Simulation summary

hybrid DFT (HSE06) run on Ta2Ti3C2N3 [P-6m2] finished: mean atomic volume = 10.4 Å³/atom